First-principles data

HSE predicts that the SnPb4S3Se2 (100) surface in Imm2, orthorhombic (8.4 Å film) has an E_surf of 0.2 J/m². r²SCAN gives Ag3KCl2F4 in Cmmm, orthorhombic (remark: doubtful: the cell and its end members may not have kept one structure) an alloy formation enthalpy from the Cmmm parent compounds KAg3Cl6 and KAg3F6 of 80.64 meV atom⁻¹. LDA predicts that a neutral Ag vacancy (site 3 of 3) in Mg6Ag5Sn in C2/m (24-atom cell, from the pure elements) (remark: doubtful: it includes the strain energy of another functional's geometry) has an E_form of 0.7 eV. r²SCAN gives Ge incorporated on the Ga sublattice (Ge_{Ga}) (site 3 of 3) in Ga4ZnCu3Ca2 in P-4m2, tetragonal (1 in 16) (remark: doubtful: the cells may differ in a second way, such as a distortion that only some of them made, so their differences needn't come from the stated change) a cell length a of 4.178 Å, a c of 10.13 Å and an average of the 5 shortest interatomic distances from the doping site of 2.468 Å. MEAM (force field) gives the PdCo2 (10-10) surface in P-62m, hexagonal (7.8 Å film) an E_surf of 2.1 J/m². r²SCAN gives Al incorporated on the Zn sublattice (Al_{Zn}) in ZnCuNiSr in R3m, rhombohedral (1 in 8) a cell length a of 4.189 Å, a c of 15.73 Å, an average of the 6 shortest interatomic distances from the doping site of 2.438 Å and a relative variation of the volume per atom of 0.280 %. PET-OMAD-S (machine-learned potential) gives RuPSe in P2_1/c, monoclinic a cell volume per atom of 16 Å³ per atom. GGA-PBEsol predicts that Hg2MgSSe2 in Cm, monoclinic has a cell volume per atom of 27 Å³ per atom.